We ran r²SCAN on F at the Σ7 (321)[-111] symmetric tilt grain boundary in bcc Mo (most stable interstitial site, one solute atom per 0.93 nm²) (remark: this method missed its lab check) and found that its E_seg relative to a substitutional site in bulk Mo (negative if bound) is -2.70 eV.

When a vacant O site (Vac(O)) in Si2N2O (#36) (charge -1, spin 1/2, about C1 symmetry, nucleus: Si with 3 N at 1.79 to 1.83 Å and 1 Si at 2.38 Å, 2.38 Å from the atom with the most spin) is calculated with DD-PBE0 on HSE06 geometries (remark: the isotropic part lacks core polarization), the isotropic ²⁹Si hyperfine parameter A_iso is 0.73 MHz and the A_dip(²⁹Si) (A∥ = A_iso + 2A_dip) is -17.7 MHz.

We ran ωB97X-D3(BJ) on gaseous InMe2Cl⁺ (doublet, cation of: chlorodimethylindium) and found that its maximum Hirshfeld α − β electron population of any one Me ligand is 0.74 and its Hirshfeld atomic spin population of chlorine is 0.05.

When the gas-phase reaction CoOBr2⁻ → CoBr2 + O⁻ is calculated with ωB97M-V//ωB97X-D3(BJ) (remark: not checked against measurements; unsure, as CCSD(T) disagrees; the double hybrid and the other functionals disagree), the ΔE of dissociation at 0 K is 4.64 eV.